DFT results

crystal	space group	case	functional	Debye temperature from elastic constants [K]
MgVRh2	Fm-3m, cubic	-	DFT (PBEsol)	305.8
Lu5BiSe4	Immm	-	r2SCAN meta-GGA	215.4
PbCdSe2	Pmmn, orthorhombic	at the lattice parameters of PbZnSe2	r²SCAN+rVV10	176.9
Ga6N2P3As	P3m1, trigonal	-	DFT (PBEsol)	405.6
BaMgPH	P4/nmm, tetragonal	-	DFT (PBEsol)	324.7
Cs2InH5	P4/mmm, tetragonal	-	DFT (PBEsol)	217.1
Au3Ag	I4/mmm, tetragonal	-	HSE06 hybrid DFT	169.2
K2InH5	P4/mmm, tetragonal	-	vdW-DF-cx	265.0